With hybrid DFT (HSE06), we obtain for Ni₃CoGe₂Si₂ (space group Amm2) a calculated band gap of 0.0 eV.
Calculations on UMgBa₂O₆ (space group Fm3̄m) with hybrid DFT (HSE06) yield a calculated band gap of 4.0 eV.
With MACE-MPA-0 (machine-learned potential), we obtain for CoCu₂Pb₂O₂S₂ (space group I4/mmm) (remark: doubtful: it relaxed to a cell whose proportions differ from the given one's by over 8%) a volume of 16 Å³/atom.
With PET-OMAD-S (machine-learned potential), we obtain for Na2MgZrSeS3 (space group P1) a shear modulus (Hill average) of 29.54 GPa, a Young's modulus (Hill average) of 73.70 GPa, a highest zone-centre vibration of the computed cell of 318.8 cm⁻¹, an energy relative to the Pm order of -4.928 meV/atom, a Poisson's ratio (Hill average) of 0.247 and a longitudinal speed of sound in a polycrystal of 5.081 km/s.
With DFT-PBEsol, we obtain for Al₂CoGe₂ (space group C2/m) (in the CoAl₂Si₂ lattice) a density of states within about 0.2 eV of the Fermi level of 0.269 states/eV per atom.
Calculations on Ni₈Pt₂Co (space group C2/m) (+1% (010) biaxial strain) with hybrid DFT (HSE06) yield a net magnetic moment of 0.9 μB/atom.
With DFT (LDA), we obtain for C₁₀H₁₀F₄N₂Zn (space group P2₁/c) a calculated band gap of 2.6 eV.
With hybrid DFT (HSE06), we obtain for TaFe4Hg (space group F-43m) a volume of 15 Å³/atom.